{"compound": "180° domain wall on (010) in polar orthorhombic (Pca21) HfO2", "system": "with the tetragonal pattern reversed and the polar layers in register, which is locally Pbca, strained across the polar axis by 0% along a and +1.5% along b", "method": "DFT (PBEsol)", "remark": "not checked against measurements", "domain wall formation energy (DWE) [mJ/m²]": -17.4, "domain-wall propagation barrier for one step of the whole wall, O crossing the cation plane [mJ/m²]": 245.1, "change in polarization across the wall, with oxygen crossing the cation plane [μC/cm²]": 136.3}
{"compound": "the 180° domain wall on (100) in polar orthorhombic (Pca21) Hf0.5Zr0.5O2", "system": "with the tetragonal pattern reversed and the polar layers in register, cations ordered in planes that alternate along c", "method": "r2SCAN meta-GGA", "remark": "not checked against measurements", "domain wall formation energy (DWE) [mJ/m²]": 272.9, "domain-wall propagation barrier for one step of the whole wall, O crossing the cation plane [mJ/m²]": 33.4, "change in polarization across the wall, with oxygen crossing the cation plane [μC/cm²]": 137.3}
{"compound": "180° domain wall on (100) in polar orthorhombic (Pca21) ZrO2", "system": "with the tetragonal pattern kept and the polar layers shifted by half a cell, strained across the polar axis by -1.5% along a and 0% along b", "method": "r²SCAN+rVV10", "remark": "not checked against measurements", "domain wall formation energy (DWE) [mJ/m²]": 363.9, "polarisation change across the wall, with oxygen remaining in its cation tetrahedron [μC/cm²]": 112.0, "domain-wall expansion (wall-normal) [pm]": -4}